compound	space group	case	method	remark	result
Cs2SnI6	Fm-3m	(111) surface, 13.9 Å film	PET-OMat-S (machine-learned potential)	-	specific surface energy 0.02 J m⁻²
TiNbAl₆	No. 65	-	GGA-PBEsol	-	DOS within ~0.4 eV of E_F 0.324 states/eV per atom
Ru2Pt	Immm	neutral Ru-on-Pt antisite, 27-atom cell, Pt-rich	GGA-PBE	-	ΔE_f 0.21 eV
ordered In₀.₂₅Ga₀.₇₅P₀.₅As₀.₅	No. 8	-	GGA-PBEsol	-	ΔH_f -0.31 eV per atom
NiAs-type SnCu	-	(10-10) slab, 3.6 Å film	LDA	-	WF 4.41 eV
Ba3Sr3GaBiO2	P-4m2	neutral Ba vacancy (14-fold site), 30-atom cell, from the pure elements	GGA-PBE	-	ΔE_f 0.44 eV
eta-Hf3N2	R-3m	(11-20) surface, 9.6 Å film	GGA-PBEsol	-	DOS within ~0.2 eV of E_F 0.493 states/eV per atom
BaNiSe₂	No. 166	neutral selenium vacancy (V_Se), 32-atom cell, from the pure elements	GGA-PBEsol	-	ΔE_f 1.30 eV
orthorhombic NiGe	-	(0 0 1) slab, 8.8 Å film	LDA	doubtful: it includes the strain energy of another functional's geometry	specific surface energy 1.88 J m⁻²
ordered Pt₂Ge₀.₂₅Si₀.₇₅	No. 12	neutral silicon vacancy (V_Si) (site 2 of 2), 24-atom cell	GGA-PBEsol	-	DOS within ~0.4 eV of E_F 0.320 states/eV per atom
wurtzite ZnS	P63mc	neutral O interstitial, 36-atom cell, Zn-rich	GGA-PBEsol	-	ΔE_f 0.16 eV
MgHgSe2	P3m1	-	LDA	-	V/N 26.6 Å³/atom